DFT results

r2SCAN gives ScMn3Ge2 in P6_3/mmc an interband ε2 (3 eV) of 11 and an interband ε2 (5 eV) of 11.
r2SCAN+U predicts that Ca3MnO4 in C2/m has an elastic constant (C11) of 229 GPa, an elastic constant (C12) of 72.2 GPa, an elastic constant (C13) of 72.3 GPa, an elastic constant (C22) of 228 GPa, an elastic constant (C23) of 78.0 GPa and an elastic constant (C33) of 223 GPa.
HSE06 gives FrHg3Cl7 in C2/m a calculated band gap of 3.45 eV.
r2SCAN gives SrMg3Pd2 in P6/mmm a reflectance (450 nm) of 46 %, a reflectance (550 nm) of 74 %, a reflectance (633 nm) of 81 % and a reflectance (650 nm) of 82 %.
r2SCAN predicts that La2NiPdGe4 in Amm2 has an electrons per atom (filled shells, Pd 4d) of 9.2, a band centre from the Fermi level (filled shells, Pd 4d) of -3.90 eV, an electrons per atom (filled shells, Ge 4s) of 1.4, a band centre from the Fermi level (filled shells, Ge 4s) of -8.74 eV, an electrons per atom (filled shells, Ge 4p) of 2.8 and a band centre from the Fermi level (filled shells, Ge 4p) of -3.01 eV.
r2SCAN+U shifted to the HSE06 gap predicts that Ba2CoMnAl2F14 in C2/c has an onset of direct absorption at 1 per μm of 5.53 eV, a calculated onset above band gap of 0.32 eV, an onset of direct absorption at 10 per μm of 9.15 eV, a direct absorption at 589 nm of 0.00 per μm and an efficiency of an ideal solar cell 0.5 μm thick by direct absorption of 0.0 %.
r2SCAN predicts that BaScS2F in P4/mmm has a hole mass (in the ab plane) of 0.43 m_e and a hole mass (along c) of 2.9 m_e.
r2SCAN predicts that La2Pt3AuAl4 in P-4m2 has an electrons per atom (filled shells, La 5d) of 2.1, a band centre from the Fermi level (filled shells, La 5d) of -2.52 eV, an electrons per atom (filled shells, La 4f) of 0.2, a band centre from the Fermi level (filled shells, La 4f) of -2.00 eV, an electrons per atom (filled shells, Pt 5d) of 9.0 and a band centre from the Fermi level (filled shells, Pt 5d) of -3.65 eV.
r2SCAN+rVV10 gives Li2TiCl6 in R-3 a nearest neighbours (Ti–Cl) of 2.35 Å and a nearest neighbours (Li–Cl) of 2.52 Å.
r2SCAN+U gives Mn3TiP6Te2O24 in R3 a nearest neighbours (P–O) of 1.49 Å, a nearest neighbours (Te–O) of 1.92 Å, a nearest neighbours (Ti–O) of 1.94 Å and a nearest neighbours (Mn–O) of 1.98 Å.
r2SCAN gives NbPd15Zn4 in P4/mmm a colour CIELAB (L*) of 83, a colour CIELAB (a*) of -1, a colour CIELAB (b*) of 5 and a colour CIELAB (C*) of 5.
r2SCAN+U gives V4O3F9 in P1 an electrons per atom (filled shells, V 3d) of 2.9, a band centre from the valence band top (filled shells, V 3d) of -3.50 eV, an electrons per atom (filled shells, O 2p) of 4.6, a band centre from the valence band top (filled shells, O 2p) of -3.92 eV, an electrons per atom (filled shells, F 2p) of 5.6 and a band centre from the valence band top (filled shells, F 2p) of -4.92 eV.